First-principles data

formula	symmetry	case	method	result
AlF3	-	recoiling F atom, α-AlF3 structure, bonded to 2 Al, 176-atom cell at 0 K, kicked along [0.86 0.14 -1 0.32], 29° from pointing at a bonded neighbour, on a line that passes 0.9 Å from the Al atom 1.6 Å ahead, one trajectory after a recoil of 29.7 eV	r²SCAN molecular dynamics	kinetic energy of the primary knock-on atom at 3.24 fs 25.65 eV; kinetic energy of the primary knock-on atom at 4.55 fs 20.91 eV; kinetic energy of the primary knock-on atom at 5.93 fs 16.18 eV; kinetic energy of the primary knock-on atom at 9.13 fs 12.32 eV; kinetic energy of the primary knock-on atom at 14.03 fs 9.31 eV; kinetic energy of the primary knock-on atom at 20.87 fs 7.43 eV
BN (boron nitride)	No. 216	B primary knock-on atom (PKA), 117 eV transferred to an atom coordinated to 4 N, single event, 184 atoms per cell, 0 K, initial momentum along [-1 1 0.2], 43° off the direction to a bonded atom, B lying 2.5 Å downrange at a lateral offset of 0.3 Å	r²SCAN molecular dynamics	kinetic energy of the primary knock-on atom at 23.14 fs 0.26 eV; kinetic energy of the primary knock-on atom at 33.89 fs 0.40 eV; kinetic energy of the primary knock-on atom at 51.09 fs 3.85 eV; kinetic energy of the primary knock-on atom at 77.07 fs 1.91 eV; kinetic energy of the primary knock-on atom at 114.93 fs 0.98 eV; kinetic energy of the primary knock-on atom at 171.02 fs 0.56 eV